Within RPBE, the Σ35 (513)[11-2] symmetric tilt grain boundary in fcc Cu (stretched perpendicular to the GB plane at 0 K, in-plane lattice parameters fixed, bicrystal of 40 sites, 4.4 Å minimum width, GBs 12 Å apart, energy cutoff of 450 eV, strain measured from the undoped bicrystal length, tension taken as positive) is found to have a normal stress σn (ε = 18%) of 13.5 GPa, a normal stress σn (ε = 19.5%) of 13.9 GPa and a normal stress σn (ε = 20.25%) of 14.0 GPa.